{"compound": "LaY2In3", "space_group": "No. 123", "system": "mercury atom occupying an indium lattice site (Hg_In) (14-fold site), site fraction 1/12", "method": "BEEF-vdW", "density of states within about 0.4 eV of the Fermi level [states/eV per atom]": 0.707}
{"compound": "BaLaMn2S5", "space_group": "No. 123", "method": "MS-PBEl", "remark": "not the ground state", "density of states within about 0.4 eV of the Fermi level [states/eV per atom]": 0.148, "spin polarisation near the Fermi level [%]": 97.34, "largest spin moment on one atom [μB]": 4.108}
{"compound": "W5Ge4Si6", "space_group": "No. 107", "system": "bismuth atom occupying a germanium lattice site (Bi_Ge) (site 3 of 4), doped with 12.5% bismuth", "method": "DFT (r2SCAN)", "density of states within about 0.4 eV of the Fermi level [states/eV per atom]": 0.181}
{"compound": "D022 TaPd3", "space_group": "No. 139", "system": "scandium atom occupying a tantalum lattice site (Sc_Ta), doped with 11.1% scandium", "method": "SOGGA", "density of states within about 0.4 eV of the Fermi level [states/eV per atom]": 0.397}
{"compound": "Ti4N3", "space_group": "No. 65", "system": "neutral missing titanium atom (v_Ti) (4-fold site), supercell of 28 atoms", "method": "hybrid DFT (HSE06)", "density of states within about 0.4 eV of the Fermi level [states/eV per atom]": 0.294}
{"compound": "A15 W", "method": "TPSS", "density of states within about 0.4 eV of the Fermi level [states/eV per atom]": 0.434}
{"compound": "full-Heusler FeCo2Ga", "system": "molybdenum atom occupying an iron lattice site (Mo_Fe), site fraction 1/8", "method": "DFT (r2SCAN)", "density of states within about 0.4 eV of the Fermi level [states/eV per atom]": 0.376, "spin polarisation near the Fermi level [%]": 12.52, "net spin moment of the cell [μB]": 38.29, "largest spin moment on one atom [μB]": 3.001}
{"compound": "BaMg2Ag4", "space_group": "I4/mmm", "system": "neutral H interstitial, 28-atom cell", "method": "AM05", "density of states within about 0.4 eV of the Fermi level [states/eV per atom]": 0.379}
{"compound": "Pd6ZnBi", "space_group": "P4/mmm", "system": "Pb substituting for Bi, 1 in 4", "method": "optB88-vdW", "density of states within about 0.4 eV of the Fermi level [states/eV per atom]": 0.711}
{"compound": "BaMg2Ag4Zn", "space_group": "No. 166", "method": "r2SCAN+SOC", "density of states within about 0.4 eV of the Fermi level [states/eV per atom]": 0.411}
{"compound": "La3TiAlS7", "space_group": "No. 173", "system": "silicon atom occupying an aluminum lattice site (Si_Al), site fraction 1/4", "method": "DFT (PBEsol)", "density of states within about 0.4 eV of the Fermi level [states/eV per atom]": 0.334, "spin polarisation near the Fermi level [%]": 12.97, "net spin moment of the cell [μB]": 6.759, "largest spin moment on one atom [μB]": 1.035}
{"compound": "Sr2Au4AgZn3", "space_group": "No. 21", "method": "DFT (r2SCAN)", "density of states within about 0.4 eV of the Fermi level [states/eV per atom]": 0.365}